First-principles data

At the Quantum ESPRESSO (PBE) level, a 20-µm-thick wurtzite BP drift layer doped at 4×10¹⁵ cm⁻³ shows a V_(BR) of 512 V, a critical electric field of 0.906 MV/cm and a field at which the electron impact ionization coefficient reaches 10⁴ cm⁻¹ of 1.13 MV/cm.

At the DFT-r2SCAN level, K2NaBiBr6 (P21/c) shows an atomic volume of 33.9 Å3/atom.

At the DFT-r2SCAN level, Sn₅Au₄Rb (No. 194) shows a net magnetization of 0.00 μB per atom.

According to DFT-r2SCAN, SnNd₂CaC (No. 123) (remark: 4f levels left out) has a calculated energy gap of 0.00 eV.